ordered In0.5Ga0.5N in P-4m2, at p = 5 GPa by PET-OMat-S (machine-learned potential) -> cell volume per atom 13.4 A^3/atom
NaHgSbSe4 in I-4 by MACE-MPA-0 (machine-learned potential) (remark: doubtful: it relaxed to a cell whose proportions differ from the given one's by over 8%; without LO-TO splitting) -> maximum zone-center phonon frequency (no LO-TO splitting) 230 cm^-1
Au3SeF2 in Immm by HSE06 hybrid DFT -> heat of formation -0.33 eV/atom
ordered MgAu2Se2.5S1.5 in P1 by r2SCAN meta-GGA -> cell volume per atom 21.3 A^3/atom